Calculated properties

r2SCAN+rVV10 with HSE06 band edges predicts that a BaF2(110)/tetragonal GeO2(110) heterostructure has a valence offset (film less substrate) of -1.35 eV and a conduction offset (film less substrate) of 3.74 eV. r2SCAN+rVV10 with HSE06 band edges gives a tetragonal BaTiO3(100)/LaSF(001) heterostructure a valence offset (film less substrate) of -0.372 eV and a conduction offset (film less substrate) of 0.559 eV. r2SCAN+rVV10 with HSE06 band edges gives a ZnGeN2(010)/hexagonal GaN(11-20) heterostructure, lattice match 2 a valence offset (film less substrate) of -0.151 eV and a conduction offset (film less substrate) of -0.0859 eV. Measurements on the interface of GaN with ZnGeN2 find a valence band offset of 1.55 eV (ZnGeN2's edge is the higher, film, average of Zn 3d and Ge 3d results, XPS). r2SCAN+rVV10 with HSE06 band edges gives a cubic CdS(110)/AgAlO2(10-10) heterostructure a valence offset (film less substrate) of 0.172 eV and a conduction offset (film less substrate) of -0.594 eV. r2SCAN+rVV10 with HSE06 band edges gives I4/mmm Ca2ZnN2(001) on F-43m ZnTe(110) a valence offset (film less substrate) of 0.752 eV and a conduction offset (film less substrate) of 0.317 eV. r2SCAN+rVV10 with HSE06 band edges predicts that a KCl(110)/SnSe(100) [Pnma] heterostructure has a valence offset (film less substrate) of -2.78 eV and a conduction offset (film less substrate) of 2.83 eV. r2SCAN+rVV10 with HSE06 band edges gives a CaF2(110)/trigonal Si3N4(10-10) heterostructure a valence offset (film less substrate) of -3.47 eV and a conduction offset (film less substrate) of -0.118 eV. r2SCAN+rVV10 with HSE06 band edges predicts that Fm-3m NaBr(100) on P4/nmm BaHI(001) has a valence offset (film less substrate) of -1.03 eV and a conduction offset (film less substrate) of 0.814 eV. r2SCAN+rVV10 with HSE06 band edges gives a CdBr2(0001) [4H polytype]/GaAs(111)A heterostructure, lattice match 2 a valence offset (film less substrate) of -3.59 eV and a conduction offset (film less substrate) of -1.01 eV. r2SCAN+rVV10 with HSE06 band edges predicts that a RbCl(100)/PbTe(100) heterostructure, lattice match 2 has a valence offset (film less substrate) of -2.72 eV and a conduction offset (film less substrate) of 3.18 eV. r2SCAN+rVV10 with HSE06 band edges predicts that a BeTe(110)/hexagonal CdS(11-20) heterostructure has a valence offset (film less substrate) of 1.11 eV and a conduction offset (film less substrate) of 1.30 eV. r2SCAN+rVV10 with HSE06 band edges gives a LiBr(100)/orthorhombic CsPbBr3(010) heterostructure a valence offset (film less substrate) of -1.24 eV and a conduction offset (film less substrate) of 3.23 eV. r2SCAN+rVV10 with HSE06 band edges gives a c-BN(100)/Ba3SiO5(001) heterostructure a valence offset (film less substrate) of -1.41 eV and a conduction offset (film less substrate) of -0.552 eV. r2SCAN+rVV10 with HSE06 band edges predicts that P-6m2 GaSe(0001) on R-3m Bi2Te2S(0001) has a valence offset (film less substrate) of -0.0793 eV and a conduction offset (film less substrate) of 1.47 eV. r2SCAN+rVV10 with HSE06 band edges predicts that an In4Sn3O12(001)/rhombohedral Al2O3(0001) heterostructure has a valence offset (film less substrate) of -0.177 eV and a conduction offset (film less substrate) of -5.59 eV. r2SCAN+rVV10 with HSE06 band edges predicts that a SiC(110) [F-43m]/NdAlO3(10-14) heterostructure (remark: 4f levels left out) has a valence offset (film less substrate) of 3.02 eV and a conduction offset (film less substrate) of -0.437 eV. r2SCAN+rVV10 with HSE06 band edges gives a SrF2(110)/SnO2(100) heterostructure a valence offset (film less substrate) of -1.77 eV and a conduction offset (film less substrate) of 4.45 eV. r2SCAN+rVV10 with HSE06 band edges gives a BaF2(111)/InP(111)B heterostructure, lattice match 2 a valence offset (film less substrate) of -4.66 eV and a conduction offset (film less substrate) of 2.80 eV. r2SCAN+rVV10 with HSE06 band edges predicts that a KMgF3(100)/hexagonal MoS2(0001) heterostructure has a valence offset (film less substrate) of -3.36 eV and a conduction offset (film less substrate) of 4.99 eV. r2SCAN+rVV10 with HSE06 band edges predicts that a Ca4Sb2O(001)/Ca3BiN(110) heterostructure has a valence offset (film less substrate) of -1.41 eV and a conduction offset (film less substrate) of -0.752 eV. r2SCAN+rVV10 with HSE06 band edges predicts that a La2SiO5(100)/BeS(110) heterostructure has a valence offset (film less substrate) of -0.761 eV and a conduction offset (film less substrate) of 1.40 eV. r2SCAN+rVV10 with HSE06 band edges gives a BaZrO3(100)/PtP2(100) heterostructure a valence offset (film less substrate) of -2.18 eV and a conduction offset (film less substrate) of 0.738 eV. r2SCAN+rVV10 with HSE06 band edges predicts that R-3m BaSiF6(10-10) on Ia-3 Lu2O3(100) has a valence offset (film less substrate) of -3.98 eV and a conduction offset (film less substrate) of 0.617 eV. r2SCAN+rVV10 with HSE06 band edges predicts that a KBr(100)/InSb(100) heterostructure has a valence offset (film less substrate) of -3.28 eV and a conduction offset (film less substrate) of 2.15 eV.